DFT results

Crystal & Symmetry & System & Method & Remark & Result \\
\hline
double perovskite PtZnLa$_2$O$_6$ & - & Mg dopant on a La site & r²SCAN with HSE06 band edges & further charges may be stable & no. of unpaired e⁻ (charge 0) 1; no. of unpaired e⁻ (charge -1) 0.00 \\
BeSiAsP & Cc & Si on Be's site & r²SCAN with HSE06 band edges & further charges may be stable & no. of unpaired e⁻ (charge +2) 0.00; no. of unpaired e⁻ (charge +1) 1; no. of unpaired e⁻ (charge 0) 0.00 \\
triclinic UBa$_2$Na$_2$O$_2$S$_4$ & P-1, No. 2 & N dopant on a S site, atomic position 2i: 0.1, 0.2, 0.62 & r²SCAN with HSE06 band edges & - & no. of unpaired e⁻ (charge +1) 2; no. of unpaired e⁻ (charge 0) 1; no. of unpaired e⁻ (charge -1) 0.00 \\
tetragonal garnet CaGeO$_3$ & - & Ge-on-Ca antisite defect, 8c site (0, 0, 0) & r²SCAN with HSE06 band edges & - & no. of unpaired e⁻ (charge +2) 0.00; no. of unpaired e⁻ (charge +1) 1; no. of unpaired e⁻ (charge 0) 0.00 \\
LiNbO3-type TiMgO$_3$ & R3c, No. 161 & Ti self-interstitial & r²SCAN with HSE06 band edges & further charges may be stable & no. of unpaired e⁻ (charge +4) 0.00; no. of unpaired e⁻ (charge +3) 1; no. of unpaired e⁻ (charge +2) 0.00 \\
hexagonal MoW$_2$Se$_2$S$_4$ & P-6m2, No. 187 & Re dopant on a W site & r²SCAN+rVV10 with HSE06 band edges & further charges may be stable & no. of unpaired e⁻ (charge +1) 0.00; no. of unpaired e⁻ (charge 0) 1 \\
orthorhombic Ti$_2$CaO$_5$ & Pbam, No. 55 & Li dopant on a Ca site & r²SCAN with HSE06 band edges & further charges may be stable & no. of unpaired e⁻ (charge +3) 0.00; no. of unpaired e⁻ (charge 0) 1; no. of unpaired e⁻ (charge -1) 0.00 \\
rutile GeO$_2$ & P4$_2$/mnm, No. 136 & As dopant on a Ge site & r²SCAN with HSE06 band edges & further charges may be stable & no. of unpaired e⁻ (charge +1) 0.00; no. of unpaired e⁻ (charge 0) 1 \\
Ta2Pd3Se8 & Pbam & Ta vacancy & r²SCAN with HSE06 band edges & - & no. of unpaired e⁻ (charge +1) 0.00; no. of unpaired e⁻ (charge 0) 1; no. of unpaired e⁻ (charge -1) 0.00 \\
cristobalite-type BAsO4 & I-4 & N on O's site & r²SCAN with HSE06 band edges & further charges may be stable & no. of unpaired e⁻ (charge +3) 0.00; no. of unpaired e⁻ (charge +1) 0.00; no. of unpaired e⁻ (charge 0) 1; no. of unpaired e⁻ (charge -1) 0.00 \\
tetragonal AlGa$_2$Sb$_3$ & I-4m2, No. 119 & Si dopant on a Ga site & r²SCAN+rVV10 with HSE06 band edges & - & no. of unpaired e⁻ (charge +1) 0.00; no. of unpaired e⁻ (charge 0) 1 \\
Ga5As3Se3 & Pmm2 & Se vacancy, site 1b at 0 0.5 0.76 & r²SCAN+rVV10 with HSE06 band edges & - & no. of unpaired e⁻ (charge 0) 0.00; no. of unpaired e⁻ (charge -1) 1 \\